Crystal  System  Method  Remark  Result
bond scission in adsorbed SiCl2I yielding SiClI* + Cl* on the Si/Ti-terminated (131) plane of the C54 polymorph of TiSi2 (Miller indices for a < b < c)  -  RPBE//rev-vdW-DF2  not checked against measurements  reaction energy relative to isolated adsorbed species, without coadsorbate interactions -1.16 eV
bond scission of adsorbed CH3OH that gives CH2OH* and H* on molybdenum (321)  -  r2SCAN+rVV10//rev-vdW-DF2  not checked against measurements  reaction energy relative to isolated adsorbed species, without coadsorbate interactions -0.74 eV
dissociation of adsorbed CH3CNHCH2 into adsorbed CH3CNCH2 and H on the Ni/Si-terminated NiSi(111) surface  -  optB88-vdW//rev-vdW-DF2  not checked against measurements  reaction energy relative to isolated adsorbed species, without coadsorbate interactions -0.41 eV
a-SiOCN containing 11 at.% H (Si40O40N18C10H14 cell)  reaction Si-C + H2O → Si-OH + H-C of one molecule with one Si-C bond, for cleavage of one typical 1.86 Å bond between the Si under attack (bound to 2 O, 1 N, 1 C) and the departing C (bound to 2 H, 2 Si, at 109°, 110° and 112° to that bond)  r2SCAN+rVV10  this method missed its lab check on reaction energies; the glass is a bond-switching model  ΔE_rxn (vs. free molecule + empty glass, negative = favourable) -0.30 eV
dissociation of adsorbed Ti(NH2) into adsorbed Ti(NH) and H on the N/Ti-terminated TiN(100) surface  -  r2SCAN+rVV10//rev-vdW-DF2  this method puts whole depositions too far uphill  reaction energy relative to isolated adsorbed species, without coadsorbate interactions 0.59 eV
dissociation of adsorbed AlH3Br into adsorbed AlH2Br and H on the Al/Sc-terminated Al3Sc(111) surface  -  r2SCAN+rVV10//rev-vdW-DF2  this method puts whole depositions too far uphill  reaction energy relative to isolated adsorbed species, without coadsorbate interactions -0.57 eV
formation of AlCl* and CH3CH(CH2)CH3* from Al(CH3CH(CH2)CH3)Cl* on the Al3Ta(110) surface terminated by aluminum  -  r2SCAN+rVV10//rev-vdW-DF2  this method puts whole depositions too far uphill  reaction energy relative to isolated adsorbed species, without coadsorbate interactions 0.79 eV
*Ru(CH3)F4 + *H → *RuF4 + *CH4 on Ru(0001)  -  optB88-vdW//rev-vdW-DF2  this method puts whole depositions too far uphill  reaction energy relative to isolated adsorbed species, without coadsorbate interactions -0.14 eV